Crystal, Symmetry, Case, Method, Result
L12 TiCo3, Pm-3m, -, PBEsol+DMFT, largest long-lived d-shell local moment in the paramagnetic state 0.368 Bohr magnetons; maximum instantaneous local moment of a d shell 1.615 Bohr magnetons; quasiparticle mass enhancement 1.694
Ca2FeWO6, No. 225, -, PBEsol+DMFT, largest long-lived d-shell local moment in the paramagnetic state 4.666 Bohr magnetons; maximum instantaneous local moment of a d shell 4.699 Bohr magnetons
ScZrRhCu, F-43m, -, PBEsol+DMFT, largest long-lived d-shell local moment in the paramagnetic state 0.041 Bohr magnetons; maximum instantaneous local moment of a d shell 1.219 Bohr magnetons; quasiparticle mass enhancement 1.019
Al4TiSnO10, Amm2, -, PBEsol+DMFT, largest long-lived d-shell local moment in the paramagnetic state 0.000 Bohr magnetons; maximum instantaneous local moment of a d shell 1.171 Bohr magnetons
Mg2HfTiO6, R3, -1.5% uniaxial strain along [0001], PBEsol+DMFT, largest long-lived d-shell local moment in the paramagnetic state 0.000 Bohr magnetons; maximum instantaneous local moment of a d shell 1.159 Bohr magnetons
LaCoSi3, Fmm2, -, PBEsol+DMFT, largest long-lived d-shell local moment in the paramagnetic state 0.059 Bohr magnetons; maximum instantaneous local moment of a d shell 1.341 Bohr magnetons; quasiparticle mass enhancement 1.102
La2PdZnAs2O2, No. 115, +2.4% biaxial strain in the (110) plane, PBEsol+DMFT, largest long-lived d-shell local moment in the paramagnetic state 0.059 Bohr magnetons; maximum instantaneous local moment of a d shell 0.767 Bohr magnetons; quasiparticle mass enhancement 1.025
Ba2CuNiO4, C2/m, "-3% biaxial strain in the (001) plane, other dimensions held", PBEsol+DMFT, largest long-lived d-shell local moment in the paramagnetic state 0.797 Bohr magnetons; maximum instantaneous local moment of a d shell 0.929 Bohr magnetons
RhPd, No. 187, -, PBEsol+DMFT, largest long-lived d-shell local moment in the paramagnetic state 0.293 Bohr magnetons; maximum instantaneous local moment of a d shell 1.320 Bohr magnetons; quasiparticle mass enhancement 1.322
ordered Zr0.5Ti0.5N, No. 59, -, PBEsol+DMFT, largest long-lived d-shell local moment in the paramagnetic state 0.097 Bohr magnetons; maximum instantaneous local moment of a d shell 1.428 Bohr magnetons; quasiparticle mass enhancement 1.139
Au3VSe4, No. 215, -0.75% biaxial strain in the (110) plane, PBEsol+DMFT, largest long-lived d-shell local moment in the paramagnetic state 0.093 Bohr magnetons; maximum instantaneous local moment of a d shell 1.795 Bohr magnetons
ordered Hf0.25Zr0.5Ti0.25N, No. 65, -, PBEsol+DMFT, largest long-lived d-shell local moment in the paramagnetic state 0.182 Bohr magnetons; maximum instantaneous local moment of a d shell 1.460 Bohr magnetons; quasiparticle mass enhancement 1.130
FeNi3, I4/mmm, -, PBEsol+DMFT, largest long-lived d-shell local moment in the paramagnetic state 2.464 Bohr magnetons; maximum instantaneous local moment of a d shell 2.710 Bohr magnetons
Zr2VAl3, No. 166, -2.4% uniaxial strain along [0001], PBEsol+DMFT, largest long-lived d-shell local moment in the paramagnetic state 0.881 Bohr magnetons; maximum instantaneous local moment of a d shell 2.130 Bohr magnetons; quasiparticle mass enhancement 1.392
Sr2NiCuP2, No. 187, -, PBEsol+DMFT, largest long-lived d-shell local moment in the paramagnetic state 0.142 Bohr magnetons; maximum instantaneous local moment of a d shell 0.954 Bohr magnetons; quasiparticle mass enhancement 1.359
ordered Mg0.5Zn0.5MoN2, No. 164, -, PBEsol+DMFT, largest long-lived d-shell local moment in the paramagnetic state 0.000 Bohr magnetons; maximum instantaneous local moment of a d shell 1.655 Bohr magnetons
Zr5TiSn2, I4/mmm, -, PBEsol+DMFT, largest long-lived d-shell local moment in the paramagnetic state 0.471 Bohr magnetons; maximum instantaneous local moment of a d shell 1.696 Bohr magnetons; quasiparticle mass enhancement 1.104
Ta2NbRu, P4/mmm, -, PBEsol+DMFT, largest long-lived d-shell local moment in the paramagnetic state 0.076 Bohr magnetons; maximum instantaneous local moment of a d shell 1.709 Bohr magnetons; quasiparticle mass enhancement 1.065
CrPt3, No. 221, on the lattice of CrAu3, PBEsol+DMFT, largest long-lived d-shell local moment in the paramagnetic state 4.170 Bohr magnetons; maximum instantaneous local moment of a d shell 4.288 Bohr magnetons
cubic perovskite BaNbO3, -, -, PBEsol+DMFT, largest long-lived d-shell local moment in the paramagnetic state 0.188 Bohr magnetons; maximum instantaneous local moment of a d shell 1.487 Bohr magnetons; quasiparticle mass enhancement 1.239
Ni4Mg3In5, P-43m, -, PBEsol+DMFT, largest long-lived d-shell local moment in the paramagnetic state 0.037 Bohr magnetons; maximum instantaneous local moment of a d shell 0.913 Bohr magnetons; quasiparticle mass enhancement 1.134
CsNbS2, No. 187, -, PBEsol+DMFT, largest long-lived d-shell local moment in the paramagnetic state 0.085 Bohr magnetons; maximum instantaneous local moment of a d shell 1.670 Bohr magnetons
Nb2VC3, No. 123, -, PBEsol+DMFT, largest long-lived d-shell local moment in the paramagnetic state 0.222 Bohr magnetons; maximum instantaneous local moment of a d shell 1.789 Bohr magnetons; quasiparticle mass enhancement 1.184
Zr2VB4, Immm, -2.4% biaxial strain in the (001) plane, PBEsol+DMFT, largest long-lived d-shell local moment in the paramagnetic state 0.142 Bohr magnetons; maximum instantaneous local moment of a d shell 1.776 Bohr magnetons; quasiparticle mass enhancement 1.056